- α-cristobalite SiO2(101) surface with a coverage of 4.9 F/nm², etch step (*O)3SiF + H(g) → (*O)2SiHF + *O• (H• breaking the Si-O back bond, from the Si side), in-plane cell area of 1.63 nm²: transition-state theory on HSE06-D3(BJ)//r²SCAN+rVV10 with a CCSD(T) cluster correction (remark: this method missed its lab check on barriers; a lower path may exist; semilocal DFT tends to lower or remove radicals' barriers; the saddle may be that of another motion) log10 of the reaction rate per free site in s⁻¹ from the gas phase at 1 Torr and 25 °C -31.5, log10 of the reaction rate per free site in s⁻¹ from the gas phase at 1 Torr and 250 °C -15.8, log10 of the reaction rate per free site in s⁻¹ from the gas phase at 1 Torr and 600 °C -7.5
- Gd-doped tetragonal (P42/nmc) HfO2 with Gd on 6.25% of cation sites and compensating vacancies on 1.56% of O sites, unstressed, disorder represented by a single Hf30Gd2O63 quasirandom cell: r²SCAN+rVV10 calculated density 10.433 g/cm³